Computed values

ωB97M-V//ωB97X-D3(BJ) run on gas-phase dissociation P(OMe)3⁺ → P(OMe)2 + OCH3⁺ (rearranged) (remark: not checked against measurements) finished: dissociation energy at 0 K = 2.96 eV